DFT results

MS2 predicts that a neutral C antisite on the Si site (C_{Si}) (next to 4 Ge) in Si2Ge5C (No. 156) (32-atom supercell) has an average DOS within approximately ±0.4 eV of the Fermi level of 0.095 states/eV per atom.

GGA-PBEsol predicts that GaBi (P4/nmm) has an average DOS within approximately ±0.4 eV of the Fermi level of 0.345 states/eV per atom.

GGA-PBEsol predicts that a neutral Mo antisite on the Zr site (Mo_{Zr}) in C15 ZrMo2 (24-atom supercell) has an average DOS within approximately ±0.4 eV of the Fermi level of 0.709 states/eV per atom.

vdW-DF-cx gives Ti2HfCN2 (No. 139) an average DOS within approximately ±0.4 eV of the Fermi level of 0.364 states/eV per atom.